Computed values

DFT (PBEsol) run on wurtzite Al0.75Sc0.25N doped with Hf (6.25% of cation sites), charge-compensated by cation vacancies (2.08% of cation sites), (0001) film at +2% biaxial strain, one quasi-random Al32Sc12Hf3N48 cell, single domain (remark: not checked against measurements) finished: stiffness coefficient C11 = 275 GPa, stiffness coefficient C12 = 140 GPa, stiffness coefficient C13 = 128 GPa, stiffness coefficient C33 = 125 GPa, stiffness coefficient C44 = 115 GPa
r²SCAN+rVV10 run on polar orthorhombic (Pca21) ZrO2 with Si on 6.25% of the cation sites, (111) film at +1% biaxial strain, one quasi-random Zr30Si2O64 cell, single domain, axis 1 the long one and 3 along the polarization as counted from fluorite (remark: not checked against measurements; the polar phase is strongly distorted) finished: stiffness coefficient C11 = 304 GPa, stiffness coefficient C22 = 349 GPa, stiffness coefficient C33 = 371 GPa, stiffness coefficient C23 = 121 GPa, stiffness coefficient C13 = 98 GPa, stiffness coefficient C12 = 111 GPa